Calculated properties

compound, functional, remark, result
fcc Cu(100) on cubic PbTiO3(100), r2SCAN+rVV10, this method failed a lab check: work of separation, work of separation per unit area 1.34 J/m2
Cr(110)/SrO-terminated SrTiO3(001) interface, r2SCAN+rVV10, this method failed a lab check: a work of adhesion's change between two substrates, interface separation energy 1.01 J/m2; W_ad (capped at 2γ_metal) 1.01 J/m2; contact angle θ 133 degrees